formula & space group & system & functional & remark & result & experiment \\
\hline
CsCl-type MgPd & Pm-3m & +2% uniaxial strain along [001] & AM05 & - & D(E) averaged from about 0.2 eV below to about 0.2 eV above E_F 0.401 states/eV per atom; mean carrier speed at the Fermi energy 6.515 10⁵ m/s; σ (uniaxial, tension positive) -0.481 GPa & - \\
Ni4GeSi3 & R3, #146 & - & LDA & - & D(E) averaged from about 0.2 eV below to about 0.2 eV above E_F 0.331 states/eV per atom & - \\
B2NSb & C2/m, #12 & - & r2SCAN+rVV10 & doubtful: the cells may differ in a second way, such as a distortion that only some of them made, so their differences needn't come from the stated change & D(E) averaged from about 0.2 eV below to about 0.2 eV above E_F 0.070 states/eV per atom & - \\
PdPtSi2 & Pmc21, #26 & - & rSCAN & - & D(E) averaged from about 0.2 eV below to about 0.2 eV above E_F 0.240 states/eV per atom & - \\
InBSb2 & R3m & - & PBE & - & D(E) averaged from about 0.2 eV below to about 0.2 eV above E_F 0.179 states/eV per atom; mean carrier speed at the Fermi energy 4.340 10⁵ m/s & - \\
CoNi3Si4 & R3 & +1% uniaxial strain along [0001] & r2SCAN & - & D(E) averaged from about 0.2 eV below to about 0.2 eV above E_F 0.241 states/eV per atom; E(ε) − E(0) 0.832 meV atom⁻¹; σ (uniaxial, tension positive) 2.361 GPa & - \\
indium monotelluride (InTe) & C2/m, #12 & at a pressure of 1.5 GPa & PBE+D3(BJ) & - & D(E) averaged from about 0.2 eV below to about 0.2 eV above E_F 0.311 states/eV per atom; mean carrier speed at the Fermi energy 5.954 10⁵ m/s & - \\
Nb2VGeSi5 & I4mm, #107 & - & r2SCAN & - & D(E) averaged from about 0.2 eV below to about 0.2 eV above E_F 0.324 states/eV per atom & - \\
titanium mononitride (TiN) & - & -1.5% uniaxial strain parallel to [001] & PBEsol & - & D(E) averaged from about 0.2 eV below to about 0.2 eV above E_F 0.400 states/eV per atom; mean carrier speed at the Fermi energy 7.331 10⁵ m/s; E(ε) − E(0) 3.794 meV atom⁻¹; σ (uniaxial, tension positive) -9.526 GPa & - \\
vanadium dioxide (VO2) & Fm-3m, #225 & - & PBE & - & D(E) averaged from about 0.2 eV below to about 0.2 eV above E_F 0.698 states/eV per atom; mean carrier speed at the Fermi energy 1.389 10⁵ m/s; DOS spin polarization near E_F 100 %; largest atomic spin magnetic moment 1.107 Bohr magnetons & - \\
Hf2GeSiTe2 & P-4m2, #115 & (001) in-plane biaxial strain of +3% & optB88-vdW & - & D(E) averaged from about 0.2 eV below to about 0.2 eV above E_F 0.204 states/eV per atom & - \\
BiThSe & P4/nmm, #129 & - & r2SCAN & - & D(E) averaged from about 0.2 eV below to about 0.2 eV above E_F 0.418 states/eV per atom & - \\
palladium (Pd) & - & - & r2SCAN & - & D(E) averaged from about 0.2 eV below to about 0.2 eV above E_F 2.071 states/eV per atom; mean carrier speed at the Fermi energy 2.921 10⁵ m/s; shear modulus (VRH average) 41.78 GPa; E_VRH 116.7 GPa; elastic constant C11 219.5 GPa; elastic constant C12 173.4 GPa & shear modulus = 43 GPa (polycrystal, 298 K, coarse-grained, ultrasonic), Young's modulus = 123 GPa (polycrystal, conventional grain size), C11 = 227.1 GPa (cubic, single crystal), C12 = 176 GPa (fcc, 298 K) \\
SrIn2Si2 & I4/mmm & - & PBE & - & D(E) averaged from about 0.2 eV below to about 0.2 eV above E_F 0.449 states/eV per atom; shear modulus (VRH average) 12.07 GPa; E_VRH 33.37 GPa; elastic constant C11 62.23 GPa; elastic constant C12 49.24 GPa; elastic constant C13 34.63 GPa & - \\
Cu2NCl & C2, #5 & - & PBE & - & D(E) averaged from about 0.2 eV below to about 0.2 eV above E_F 0.415 states/eV per atom; mean carrier speed at the Fermi energy 3.694 10⁵ m/s & - \\
IrWO4 & Cmmm, #65 & - & optB88-vdW & - & D(E) averaged from about 0.2 eV below to about 0.2 eV above E_F 0.295 states/eV per atom & - \\